r²SCAN+rVV10 predicts that an (010)-oriented 180° domain boundary in polar orthorhombic HfO2, space group Pca2_1 (tetragonal distortion pattern preserved, polar layers aligned, strain perpendicular to the polar axis of +3% along a and 0% along b) has a Hf mean bond length (domain interior) of 2.160 Å, a mean Hf bond length at the domain wall of 2.181 Å and an average Hf bond length at the saddle point of domain-wall motion of 2.237 Å.
r²SCAN+rVV10 gives an (100)-oriented 180° domain boundary in polar orthorhombic Hf0.5Zr0.5O2, space group Pca2_1 (with the tetragonal pattern reversed and the polar layers in register, cations ordered in planes that alternate along c, at +2% biaxial strain across the polar axis) a Hf mean bond length (domain interior) of 2.164 Å, a Zr mean bond length (domain interior) of 2.180 Å, a mean Hf bond length at the domain wall of 2.167 Å, a mean Zr bond length at the domain wall of 2.186 Å, an average Hf bond length at the saddle point of domain-wall motion of 2.154 Å and an average Zr bond length at the saddle point of domain-wall motion of 2.188 Å.